Computed values

Q: What does revPBE give for GeScInSe4 in I-4m2, #119 (remark: doubtful)?
A: The density of electronic states g(E) within roughly 0.2 eV on either side of the Fermi level is 0.280 states/eV per atom.